Computed values

crystal  symmetry  case  theory  remark  result
Au adatom on free-standing 1L 1H-WSe2 with one top-face Se atom exchanged for O  -  adsorbed from above  r²SCAN+rVV10  -  Bader charge of Au -0.08 e; Hirshfeld moment of Au 0.60 μB; net spin moment 1 μB; shortest Au-Se distance 2.72 Å
Au_W substitutional defect in amorphous W4N  -  averaged over sites  DFT-r2SCAN  a learned potential made the glass  Bader charge of Au -1.03 e; Bader volume of Au 19.2 Å³; magnetic moment of Au 0.0 μB; distance from Au to its nearest atom 2.56 Å
one Au atom on suspended single-layer 1H-NbS2 with two vertically aligned S vacancies, one per face  -  at the site where it adsorbs  rev-vdW-DF2  -  Bader charge of Au -0.51 e; Hirshfeld moment of Au 0.00 μB; net spin moment 0 μB; shortest Au-Nb distance 2.71 Å
TiAlN2  I41/amd  Au migration by the interstitial mechanism, an ordered alloy  DFT-r2SCAN  -  Bader charge of Au (at the transition state) -0.17 e; magnetic moment of Au (at the transition state) 0.0 μB; relaxation volume (at the transition state) 31.3 Å³; shortest Au-N distance (at the transition state) 1.89 Å; shortest Au-Al distance (at the transition state) 2.13 Å; shortest Au-Ti distance (at the transition state) 2.25 Å
TiN  Fm-3m  Au-for-Ti substitution (Au_Ti)  DFT-r2SCAN  -  Bader charge of Au 0.36 e; magnetic moment of Au 0.0 μB; relaxation volume 7.8 Å³; shortest Au-N distance 2.21 Å; shortest Au-Ti distance 2.86 Å
m-HfO2  -  interstitial Au (Au_i), charge +1, atom: Au with 6 O at 2.07 to 2.60 Å and 4 Hf at 2.65 to 2.83 Å, part of the defect  DFT-r2SCAN  -  Bader charge of Au (ground state) 0.30 e
Au_Ru substitutional defect in amorphous Ru50Ta50  -  averaged over sites  DFT-r2SCAN  a learned potential made the glass  Bader charge of Au -1.15 e; Bader volume of Au 19.0 Å³; magnetic moment of Au 0.0 μB; distance from Au to its nearest atom 2.63 Å
HfN  Fm-3m  interstitial Au diffusion  DFT-r2SCAN  -  Bader charge of Au (at the transition state) -0.17 e; magnetic moment of Au (at the transition state) 0.0 μB; relaxation volume (at the transition state) 30.6 Å³; shortest Au-N distance (at the transition state) 2.06 Å; shortest Au-Hf distance (at the transition state) 2.35 Å
Au on Ni's site in amorphous Zr61Ni39  -  mean over sites  DFT-r2SCAN  a learned potential made the glass  Bader charge of Au -1.68 e; Bader volume of Au 24.5 Å³; magnetic moment of Au 0.0 μB; distance from Au to its nearest atom 2.60 Å
one Au atom on free-standing graphene with a single C vacancy whose 3 rim atoms are replaced by N  -  where it lands  r²SCAN+rVV10  -  Bader charge of Au 0.42 e; Hirshfeld moment of Au 0.00 μB; net spin moment 0 μB; shortest Au-N distance 2.30 Å
WSi2  I4/mmm  Au migration by the vacancy mechanism, on W's site, paired with a vacancy of W  DFT-r2SCAN  -  Bader charge of Au (in the lowest state) -0.84 e; magnetic moment of Au (in the lowest state) 0.0 μB; relaxation volume (in the lowest state) 3.0 Å³; shortest Au-Si distance (in the lowest state) 2.65 Å; shortest Au-W distance (in the lowest state) 3.19 Å
Au adatom on a free-standing h-BN monolayer with a 21.8° 5-7 grain boundary with B-B bonds  -  adsorption geometry, approach from the underside  r²SCAN+rVV10  -  Bader charge of Au -0.11 e; Hirshfeld moment of Au 0.65 μB; net spin moment 1 μB; shortest Au-B distance 2.38 Å
Au on Ta's site in amorphous TaC  -  mean over sites  DFT-r2SCAN  a learned potential made the glass  Bader charge of Au -0.30 e; Bader volume of Au 19.2 Å³; magnetic moment of Au 0.0 μB; distance from Au to its nearest atom 2.21 Å
Cu  Fm-3m  Au substituting for Cu at the unstable stacking fault for 1/2[1-10] slip on (110)  DFT-r2SCAN  -  Bader charge of Au (on the site nearest the fault plane) -0.54 e; distance from Au to its nearest atom (on the site nearest the fault plane) 2.442 Å; Bader charge of Au (far from the fault) -0.58 e; distance from Au to its nearest atom (far from the fault) 2.593 Å; relaxation volume (far from the fault) 7.0 Å³
Ge  Fd-3m  Au interstitial at the (111) coherent twin boundary, in the q = +1 charge state  r²SCAN (VASP)  -  Bader charge of Au (on the lowest site in the fault) -0.4 e; shortest Au-Ge distance (on the lowest site in the fault) 2.533 Å; Bader charge of Au (far from the fault) -0.4 e; shortest Au-Ge distance (far from the fault) 2.547 Å
interstitial Au in amorphous Ta36Si14N50  -  inserted into the largest voids, then relaxed, average over sites  DFT-r2SCAN  a learned potential made the glass  Bader charge of Au (at rest) -0.51 e; Bader volume of Au (at rest) 20.5 Å³; magnetic moment of Au (at rest) 0.0 μB; distance from Au to its nearest atom (at rest) 2.21 Å
Pt  Fm-3m  Au substituting for Pt at the unstable stacking fault for 1/6[11-2] slip on (111)  DFT-r2SCAN  -  Bader charge of Au (on the site nearest the fault plane) 0.03 e; distance from Au to its nearest atom (on the site nearest the fault plane) 2.806 Å; Bader charge of Au (far from the fault) 0.04 e; distance from Au to its nearest atom (far from the fault) 2.803 Å; relaxation volume (far from the fault) 2.0 Å³
interstitial Au in amorphous Ta50Si20N30  -  inserted into the largest voids, then relaxed, average over sites  DFT-r2SCAN  a learned potential made the glass  Bader charge of Au (at the easiest hop's saddle) -1.28 e; Bader volume of Au (at the easiest hop's saddle) 21.7 Å³; magnetic moment of Au (at the easiest hop's saddle) 0.0 μB; distance from Au to its nearest atom (at the easiest hop's saddle) 2.40 Å
α-Al2O3  R-3c  Au on Al's site, charge +2, atom: Au with 6 O at 1.98 to 2.00 Å, part of the defect  DFT-r2SCAN  -  Bader charge of Au (ground state) 1.59 e
Au adatom on a free-standing 1T-SnS2 monolayer with a nearest-neighbour S divacancy across the layer, one vacancy in the top and one in the bottom face  -  at the site where it adsorbs  r²SCAN+rVV10  -  Bader charge of Au -0.24 e; Hirshfeld moment of Au 0.10 μB; net spin moment 1 μB; shortest Au-S distance 2.64 Å; shortest Au-Sn distance 2.77 Å
interstitial Au in amorphous As2Se3  -  defect charge +3, energetically preferred site of each cell, arithmetic mean over cells  DFT-r2SCAN  a learned potential made the glass; the guest binds to a flaw of the glass in some cells  Bader charge of Au 0.03 e; net spin moment 0 μB
Au_Ta substitutional defect in amorphous Cu50Ta50  -  averaged over sites  DFT-r2SCAN  a learned potential made the glass  Bader charge of Au -1.20 e; Bader volume of Au 20.7 Å³; magnetic moment of Au 0.0 μB; distance from Au to its nearest atom 2.57 Å
Au adatom on a free-standing 1T-PtSe2 monolayer with a nearest-neighbour Se divacancy across the layer, one vacancy in the top and one in the bottom face  -  at the site where it adsorbs  r²SCAN+rVV10  -  Bader charge of Au -0.02 e; Hirshfeld moment of Au 0.05 μB; net spin moment 1 μB; shortest Au-Pt distance 2.60 Å
Mo2N  I41/amd  Au migration by the interstitial mechanism  DFT-r2SCAN  -  Bader charge of Au (in the lowest state) -0.81 e; magnetic moment of Au (in the lowest state) 0.0 μB; relaxation volume (in the lowest state) 23.6 Å³; shortest Au-Mo distance (in the lowest state) 2.40 Å; shortest Au-N distance (in the lowest state) 2.84 Å